| Formula | Space group | Case | Method | Remark | Result |
|---|---|---|---|---|---|
| α-cristobalite SiO₂(101) surface with 4.9 single silanol groups per nm² | - | loss peak (mostly the antisymmetric Si-O stretch of O bonded to two Si) in the infrared difference spectrum (after less before, reacting groups only, field normal to the surface, 20 cm-1 line width) of the step Si-O-H* + HfCl4 → Si-O-HfCl3* + HCl (earlier: SiCl4 binds at O-H and loses Cl as HCl, then H2O replaces the grafted group's Cl with OH, releasing HCl (three times)), 1.6 nm² per periodic cell | r2SCAN+rVV10 | not checked against measurements; the product may have lower forms | IR band strength lost per cell, taken as that of one line with the same peak amplitude 53 km/mol |
| magnesia (MgO) | - | defect pair of a N atom occupying an O lattice site and a Sc atom occupying a Mg lattice site (N_O–Sc_Mg), energetically preferred configuration in each charge state | hybrid DFT (HSE06) | not checked against measurements | ΔEf (q = 0) at a hydrostatic volume change ΔV/V0 = -1.5% 108 meV; ΔEf (q = 0) at a hydrostatic volume change ΔV/V0 = +1.5% -103 meV; formation energy shift for q = 0 under -2% in-plane biaxial strain on (001), energetically preferred orientation 205 meV; formation energy shift for q = 0 under +2% in-plane biaxial strain on (001), energetically preferred orientation -177 meV; E_form(ε = -1%) − E_form(ε = 0), uniaxial σ ∥ [110], q = 0, lowest-energy orientation 45 meV; E_form(ε = +1%) − E_form(ε = 0), uniaxial σ ∥ [110], q = 0, lowest-energy orientation -46 meV |
| layered hexagonal Zn₀.₆₇Mg₀.₃₃O, held flat, with Ti substituted on 4.17% of cation sites and 4.17% of cation sites left vacant for charge compensation | - | stress-free, Zn₂₈Mg₁₆Ti₂O₄₈ SQS supercell, one configuration | r2SCAN+rVV10 | - | Bader charge of Zn (average) 1.30 e; Bader charge of Mg (average) 1.74 e; Bader charge of Ti (average) 2.27 e; Bader charge of O (average) -1.44 e |
| ordered Mg₀.₁₂₅Zn₀.₈₇₅Se | F-43m, no. 216 | P atom occupying a Mg lattice site (P_Mg), chemically ordered alloy | DD-RSH-CAM | - | nearest-neighbour P–Se distance, charge state +3 2.23 Å; P dopant offset from the lattice site at q = +3 0.00 Å; nearest-neighbour P–Se distance, charge state +2 2.32 Å; P dopant offset from the lattice site at q = +2 0.03 Å; nearest-neighbour P–Se distance, charge state +1 2.37 Å; P dopant offset from the lattice site at q = +1 0.13 Å |
| V_Si plus added H close to the interface between Si₃N₄ and Si(001) | - | depth in Si = 3.8 Å, relative to interface 1 | DFT (r2SCAN) | one site in one model; the passivant doesn't stay bonded at the defect; includes a wider rearrangement of the stack; the same calculation in HSE06 missed its lab check | defect level (+1/0) above EV of silicon 0.38 eV |
| bare WC(0001), ending in W | - | ordered monolayer of the phosphonic acid C18H39O3P (R-PO(OH)2 → RPO3H* + ½ H2, R = octadecyl), 4.55 molecules per nm², 1 per cell | rev-vdW-DF2 | - | gauche defect count of the molecular tails 0 per cell; mean count of surface attachment bonds 3 per molecule; mean bonding distance between oxygen in the molecule and tungsten in the surface 2.25 Å |
| hafnium orthosilicate (HfSiO₄) | I4₁/amd, no. 141 | Ni atom occupying a Hf lattice site (Ni_Hf), charge -1, spin 3/2, about Cs symmetry, nucleus: Ni with 6 O at 1.99 to 2.13 Å, part of the defect and with the most spin | r2SCAN on HSE06 geometries | - | local spin population from Voronoi analysis 2.068 electrons |
| HCOOH* → CHOH* + O* on Mo(110) already carrying 3.6 × 10¹⁴ PF₃/cm² | - | slab cell with a surface area of 1.12 nm² | rev-vdW-DF2 | not checked against measurements | reaction energy for separately adsorbed reactants and products -1.19 eV |